Q: What does DFT-PBEsol give for Zn4IrCu (I4/mmm)?
A: The energy of formation is -0.2 eV per atom.

Q: What does MS-B86bl give for Mg4InSn (P4/mmm)?
A: The energy of formation is -0.1 eV per atom.

Q: What does DFT-HSE06 give for Ag2ZnSiTe4 (I-4)?
A: The energy of formation is -0.3 eV per atom.

Task: estimate the DFT (LDA) result for Ag3Sn (P63/mmc) (remark: doubtful: it includes the strain energy of another functional's geometry).
Answer: energy of formation 0.0 eV per atom
Measurements on Ag3Sn (Pmmn) find a formation enthalpy of -16.8 kJ/mol, or -0.0435 eV/atom (298 K).

Q: What does DFT-PBEsol give for ZrTiTa2Si2 (P4mm)?
A: The energy of formation is -0.6 eV per atom.

Task: estimate the OFR2 result for Ta3HfV2C6 (P4mm).
Answer: energy of formation -0.7 eV per atom

Task: estimate the LAK result for Th2NBiO (P3m1) (remark: doubtful: it includes the strain energy of another functional's geometry).
Answer: energy of formation -2.2 eV per atom

Q: What does DFT-PBEsol give for Zr2GaC (R3m)?
A: The energy of formation is -0.8 eV per atom.

Q: What does r2SCAN+D3(BJ) give for BaCaCu2P2 (P-3m1) (remark: doubtful: it includes the strain energy of another functional's geometry)?
A: The energy of formation is -0.9 eV per atom.

Q: What does DFT (LDA) give for Cs2Na2HgAs2 (R-3m)?
A: The energy of formation is -0.5 eV per atom.

Task: estimate the DFT-r2SCAN result for Co4HfV3 (Im-3m).
Answer: energy of formation -0.2 eV per atom

Task: estimate the TM result for NbWB (Cmcm).
Answer: energy of formation -0.6 eV per atom

Task: estimate the DFT-PBEsol result for HfZrN (Pmn21).
Answer: energy of formation -1.4 eV per atom

Task: estimate the DFT-r2SCAN result for SnGe2SiTe8 (P-4) (remark: doubtful: it relaxed to a cell whose proportions differ from the given one's by over 8%).
Answer: energy of formation -0.1 eV per atom

Task: estimate the DFT-HSE06 result for Li2CdGeS3Se (Cm).
Answer: energy of formation -0.9 eV per atom

Task: estimate the DFT-PBEsol result for ZrVC (C2/m).
Answer: energy of formation -0.5 eV per atom

Q: What does DFT-r2SCAN give for RbCdSbF6 (P312)?
A: The energy of formation is -2.5 eV per atom.

Q: What does DFT-PBEsol give for BaSr2S3 (P-3m1)?
A: The energy of formation is -2.2 eV per atom.

Q: What does DFT-PBEsol give for PbCd3Se3S (Cm)?
A: The energy of formation is -0.5 eV per atom.

Q: What does DFT-HSE06 give for Cd3Mg3S4Se2 (P3m1)?
A: The energy of formation is -1.1 eV per atom.

Task: estimate the rev-vdW-DF2 result for ScY3Ag2 (P4/mmm) (remark: doubtful: it includes the strain energy of another functional's geometry).
Answer: energy of formation -0.2 eV per atom

Q: What does DFT-r2SCAN give for YNi2Ga (P63/mmc)?
A: The energy of formation is -0.6 eV per atom.

Task: estimate the DFT-r2SCAN result for Mg2Sc2Cu3Zn (P-4m2).
Answer: energy of formation -0.2 eV per atom

Q: What does r2SCAN+D3(BJ)-ATM give for Hf2TaSe4Te2 (P3m1)?
A: The energy of formation is -1.1 eV per atom.

Q: What does PBEsol+D3 give for KTlS (P3m1)?
A: The energy of formation is -0.9 eV per atom.

Task: estimate the SevenNet-l3i5 (machine-learned potential) result for NiAu4Ag (P4/mmm).
Answer: energy of formation 0.1 eV per atom

Task: estimate the DFT-PBEsol result for Nb6RhGa (Pm-3).
Answer: energy of formation -0.3 eV per atom

Q: What does DFT (LDA) give for AgHf2Ti (P4/mmm)?
A: The energy of formation is -0.1 eV per atom.

Q: What does PET-MAD-S 1.6 (machine-learned potential) give for Hf2TiSe3S3 (P1) (remark: doubtful: it includes the strain energy of another functional's geometry)?
A: The energy of formation is -1.6 eV per atom.

Task: estimate the rVV10 result for CaTlSeBr (R3m).
Answer: energy of formation -1.5 eV per atom

Q: What does LAK give for Bi2AlGaO6 (Cm) (remark: doubtful: it includes the strain energy of another functional's geometry)?
A: The energy of formation is -2.0 eV per atom.

Task: estimate the DFT-r2SCAN result for La2Ni8PtSi (Immm).
Answer: energy of formation -0.5 eV per atom